Task: estimate the r²SCAN result for TiSn4 (Cmmm) (remark: doubtful: it includes the strain energy of another functional's geometry).
Answer: enthalpy of formation -0.1 eV/atom

Q: What does r2SCAN+D3(BJ) give for Bi6S2Se2Te5 (C2/m)?
A: The harmonic average of the effective mass of holes over crystal directions is 0.238 m_0.

Task: estimate the BLYP result for SnHg3S4 (P-43m).
Answer: elastic constant C44 5.92 GPa, Poisson's ratio (Voigt–Reuss–Hill average) 0.420, isotropic aggregate V_P 2.825 km/s, v_t (polycrystal) 1.047 km/s and Debye temperature derived from elastic moduli 113.0 K

Task: estimate the BEEF-vdW result for RuCo3Ag (R3m).
Answer: average volume per atom 13 Å³ per atom